Calculations on TiAuTl (F-43m) with HISS yield a bulk modulus K of 122 GPa.
Calculations on Li3Al2GaO6 (Cm) with GGA-PBEsol yield a bulk modulus K of 88 GPa.
With GGA-PBEsol, we obtain for CaMgAuIn (C2/m) a bulk modulus K of 55 GPa.
With PET-OMat-S (machine-learned potential), we obtain for Sc2Rh3Ga (P-3m1) a bulk modulus K of 147 GPa.
Calculations on HfRuPdGa (I-4m2) with GGA-PBEsol yield a bulk modulus K of 197 GPa.
With HSE, we obtain for InGaAl4P6 (P1) a bulk modulus K of 87 GPa.
With SevenNet-0 (machine-learned potential), we obtain for MgIrGe (P-62m) a bulk modulus K of 134 GPa.
Calculations on Sn2Ge3C (P3m1) with MACE-MPA-0 (machine-learned potential) yield a bulk modulus K of 62 GPa.
Calculations on Y2LuSc3Pd6 (Immm) with r²SCAN yield a bulk modulus K of 109 GPa.
Calculations on AgGaSn2 (P4/mmm) with HISS yield a bulk modulus K of 59 GPa.
Calculations on Zr4FeAg (P4/mcc) with GGA-PBEsol yield a bulk modulus K of 110 GPa.
Calculations on YTiCu5Pd (Pmm2) with SevenNet-l3i5 (machine-learned potential) yield a bulk modulus K of 113 GPa.
With PET-OMat-S (machine-learned potential), we obtain for Sc4Ir3RhPt4Zn4 (P-43m) a bulk modulus K of 161 GPa.
With SevenNet-0 (machine-learned potential), we obtain for TiAu8 (I4/mmm) a bulk modulus K of 141 GPa.
With GGA-PBEsol, we obtain for TiNb3C2N2 (I4/mmm) a bulk modulus K of 319 GPa.
Calculations on TiVIn (I4mm) with GGA-PBEsol yield a bulk modulus K of 126 GPa.
Calculations on Mn6Fe2Co (Immm) with PET-OMat-S (machine-learned potential) yield a bulk modulus K of 184 GPa.
With GGA-PBEsol, we obtain for ZrSeS (Imma) a bulk modulus K of 40 GPa.
With PET-MAD-S 1.6 (machine-learned potential), we obtain for TiRh2Sn (I4/mmm) a bulk modulus K of 174 GPa.
Calculations on TiNi4Cu3 (I4/mmm) with PET-OMat-S (machine-learned potential) yield a bulk modulus K of 172 GPa.
Calculations on Mg4Zn3O7 (I4/mmm) with GGA-PBEsol yield a bulk modulus K of 170 GPa.
Calculations on ZrTiPt2Si2 (R3m) with GGA-PBEsol yield a bulk modulus K of 172 GPa.
Calculations on CaYRh2 (P4/mmm) with PET-OMat-S (machine-learned potential) yield a bulk modulus K of 79 GPa.
Calculations on Ti3B3N (Cmcm) with PET-MAD-S 1.6 (machine-learned potential) yield a bulk modulus K of 201 GPa.